| Formula | Symmetry | Case | Method | Remark | Base-10 logarithm of the number of vacancies per host atom needed to bind half of the hydrogen atoms at 100 °C | Base-10 logarithm of the number of vacancies per host atom needed to bind half of the hydrogen atoms at 400 °C | Base-10 logarithm of the number of vacancies per host atom needed to bind half of the hydrogen atoms at 800 °C |
|---|---|---|---|---|---|---|---|
| hexagonal titanium silicon carbide (Ti3SiC2) | P63/mmc | H at a vacancy trap on the C sublattice | RPBE on rescaled r²SCAN geometries | not checked against measurements | -16.2 | -9.1 | -5.7 |
| hexagonal hafnium diboride (HfB2) | P6/mmm | H at a vacancy trap on the Hf sublattice | r²SCAN+rVV10 on rescaled r²SCAN geometries | not checked against measurements | -18.4 | -10.6 | -7.1 |